Q: What does r²SCAN give for Al diffusion along the fcc Cu Σ3[1-10](111) STGB (remark: this method missed its lab check)?
A: The diffusion barrier of the Al_CuV_Cu pair along [1-10] is 0.78 eV and the diffusion barrier of the Al_CuV_Cu pair along [11-2] is 0.78 eV.

Task: estimate the ωB97M-V/SMD//B3LYP-D4 with no outer waters result for [MoO$_3$(C$_2$H$_3$O$_2$)(OH)]²⁻ dissolved in water (distorted trigonal bipyramidal, singlet, ligand bound by 1 carboxyl O; ligand, in any protonation state: acetate).
Answer: IAO partial charge of Mo 1.84 e, intrinsic atomic orbital charge on the acetate ligand -0.86 e, average IAO charge per oxo ligand -0.82 e, sum of IAO atomic charges over the OH ligand -0.52 e and IAO partial charge of the most positively charged hydrogen atom 0.388 e

Task: estimate the harmonic transition-state theory on RPBE//rev-vdW-DF2 result for the dissociation of adsorbed SiHF into adsorbed SiH and F on Mo/Si-terminated tetragonal MoSi$_2$(110).
Answer: base-10 logarithm of the forward reaction rate constant in s⁻¹ at 200 °C 3.6, base-10 logarithm of the forward reaction rate constant in s⁻¹ at 300 °C 5.3, base-10 logarithm of the forward reaction rate constant in s⁻¹ at 400 °C 6.4 and log10 k$_b$ (s⁻¹ per site, unit coverages) at 300 °C 7.4

Q: What does scalar-relativistic CCSD(T) give for an isolated system of one neutral antimony atom and one neutral xenon atom (lowest electronic state found, relative to the separate atoms) (remark: not checked against measurements)?
A: The interaction energy ΔE$_{int}$ at 0.8 Å is 797.7 eV, the interaction energy ΔE$_{int}$ at 0.9 Å is 510.5 eV, the interaction energy ΔE$_{int}$ at 1 Å is 329.5 eV, the interaction energy ΔE$_{int}$ at 1.1 Å is 217.7 eV, the interaction energy ΔE$_{int}$ at 1.2 Å is 147.9 eV and the interaction energy ΔE$_{int}$ at 1.3 Å is 102.9 eV.